DFT results

Formula & Symmetry & System & Functional & Remark & Result \\
\hline
native oxide of molybdenum, modeled as amorphous MoO3 with 4.1 OH per nm² & - & reaction O-H* + Si(nPr)(OMe)3 → O-Si(nPr)(OMe)2* + MeOH (Si(nPr)(OMe)3 = trimethoxy(propyl)silane), 1.46 nm² cell & r2SCAN+rVV10 & this method missed its lab check on barriers; a lower path may exist; one patch of a glass that a learned potential made & E_a from the adsorbed state 0.91 eV; energy of the transition state with respect to the separated reactants -0.19 eV \\
gaseous ZnH(NMe2) & - & name: (dimethylamido)hydridozinc & ωB97M-V//ωB97X-D3(BJ) & not checked against measurements; the ion is at best metastable & AEA -0.25 eV; vertical detachment energy of the anion 0.63 eV \\
the reaction CH3CH2C* → CH3CHC* + H* on Ir(111) & - & - & harmonic transition-state theory on RPBE//rev-vdW-DF2 & - & log10 of the rate constant of the forward reaction in s⁻¹ at 200 °C 3.7; log10 of the rate constant of the forward reaction in s⁻¹ at 300 °C 5.3; log10 of the rate constant of the forward reaction in s⁻¹ at 400 °C 6.4; log10 of the reverse rate coefficient in s⁻¹ per surface site at 300 °C, for unit coverages of the reacting species 6.8 \\
an isolated pair of neutral Si and Fe atoms & - & lowest electronic state found, head-on collision, by centre-of-mass energy & scalar-relativistic ωB97M-V & not checked against measurements & minimum interatomic separation R_min in a collision at 1000 eV 0.4498 angstrom; minimum interatomic separation R_min in a collision at 3000 eV 0.2974 angstrom \\
GaAs & F-43m & O on As's site at the Ga core of the 30° Shockley partial, Burgers vector 1/6⟨112⟩, line along ⟨110⟩, glide plane (111), core structure: glide set, with its core atoms paired along the line, one defect per 16.0 Å of line & dielectric-dependent r2SCAN hybrid on r2SCAN geometries & the same calculation in r2SCAN missed its lab check in Si; includes the potential of a charged line, which depends on the cell & binding energy to the dislocation in charge state +1 (positive = attractive) 1.00 eV \\
bixbyite In2O3 & Ia-3 & N on O's site next to N on O's site, charge +3, spin 1/2, about C1 symmetry, nucleus: In with 5 O at 2.08 to 2.17 Å, 2.75 Å from the atom with the most spin & PBEsol on HSE06 geometries & the isotropic part lacks core polarization & isotropic hyperfine coupling constant a_iso for ¹¹⁵In 56.3 MHz; axial hyperfine parameter b for indium-115 (with A∥ = a + 2b) 3.80 MHz \\
AlN & P63mc & interstitial H at the perfect basal screw dislocation, Burgers vector 1/3⟨11-20⟩, line along ⟨11-20⟩, core structure: shuffle set, in the middle of a six-membered ring, one defect per 12.4 Å of line & HSE06 on r2SCAN geometries & not checked against measurements & thermodynamically stable defect charge state at the core, midgap Fermi level 1 e; lowest-formation-energy charge state in the bulk crystal, E_F at midgap 1 e; charge transition level ε(+1/-1) at the dislocation core, relative to the bulk VBM 3.69 eV; ε(+1/-1) − E_VBM in the bulk 3.24 eV \\
the reaction Cu(Cp)* + H* → Cu* + CpH* on Cu(111) & - & - & optB88-vdW//rev-vdW-DF2 & this method puts whole depositions too far uphill & reaction energy E_rxn, non-interacting separate adsorbates 0.54 eV \\